| Formula | Symmetry | Method | Result |
|---|---|---|---|
| LaScPd2 | No. 123 | DFT (r2SCAN) | La 5d orbital occupancy per atom 2.2; centroid of the occupied La 5d PDOS (EF = 0) -2.10 eV; La 4f orbital occupancy per atom 0.2; centroid of the occupied La 4f PDOS (EF = 0) -1.92 eV; Sc 3d orbital occupancy per atom 1.7; centroid of the occupied Sc 3d PDOS (EF = 0) -2.47 eV |
| ZrAgSi | No. 187 | DFT (r2SCAN) | R at λ = 450 nm 47 %; R at λ = 550 nm 51 %; R at λ = 633 nm 51 %; R at λ = 650 nm 52 % |
| Cs2UHfS6 | R-3m | r²SCAN+rVV10 | S 3p orbital occupancy per atom 4.5; DOS-weighted average of E − E_VBM over occupied S 3p states -2.16 eV |
| YCu7O12 | Im-3 | DFT (r2SCAN) | me* 1.60 m₀ |
| RbGdTe2O8 | No. 15 | DFT (r2SCAN) | EFG tensor eigenvalue Vzz for Rb 1.18 ×10²¹ V/m²; EFG asymmetry parameter η at the Rb site 0.70; abs(CQ) for Rb 3.80 MHz; maximum rubidium nuclear quadrupole resonance (NQR) frequency 2.05 MHz; EFG tensor eigenvalue Vzz for Gd 6.32 ×10²¹ V/m²; EFG asymmetry parameter η at the Gd site 0.75 |
| Rb3Pa3TiS8 | No. 166 | hybrid DFT (HSE06) | calculated bandgap 0.00 eV |
| Zr2NiPdCu2Al2 | No. 115 | DFT (r2SCAN) | average Zr Bader charge 1.54 e; average Ni Bader charge -1.40 e; average Pd Bader charge -1.80 e; average Cu Bader charge -0.91 e; average Al Bader charge 0.97 e |
| Bi3SeCl7 | No. 156 | r²SCAN+rVV10 | me* 0.56 m₀ |